DFT results

We ran TASK on interstitial oxygen near the interface between amorphous HfO2 and the underlying amorphous In2O3 (2.4 Å into the amorphous HfO2 from interface 1, bonded to 1 Hf + 2 O at charge +2, bonded to 2 Hf + 2 In at charge -2) (remark: one site in one model; a metastable level in HSE06; the glass itself may hold the carrier; the defect moves or rebonds away from this site; the same calculation in HSE06 missed its lab check) and found that its transition level above valence band of amorphous In2O3 (-1/-2) is 0.25 eV.